Calculated properties

crystal & system & theory & remark & net areal density of Mo atoms added per cycle at 100 °C [atoms/nm²] \\
\hline
Mo deposition on an Mo(110) substrate by thermal ALD with sequential exposures to MoO$_{2}$F$_{2}$ and then N$_{2}$H$_{4}$ & doses: 10 Pa for 2 s then 100 Pa for 10 s, with 5 s purges & a mean-field microkinetic model on optB88-vdW//rev-vdW-DF2 (worse than guessing on published processes) & this model missed its lab check; saturation is unsure, as dense layers rebuild the surface; no growth of Mo, with solid MoN favoured; that may be false, as this functional puts deposition too far uphill; not yet steady & 0.00 \\